In the lab, PbTe (cubic, Fm-3m) shows an electron affinity of 4.6 eV (298 K). At the WC level, a (110)-oriented surface of B1 PbTe (d_slab = 9.3 Å) shows an E_vac − E_CBM of 3.92 eV.